Task: estimate the TASK result for interstitial H near the interface of GeO2 on Ge(001) (4.2 Å into the Ge from interface 1, bonded to 2 Ge at charge +1, bonded to 1 Ge at charge -1) (remark: one site in one model; a metastable level in HSE06; the same calculation in HSE06 missed its lab check).
Answer: +1/0 trap level above the germanium valence band edge 0.21 eV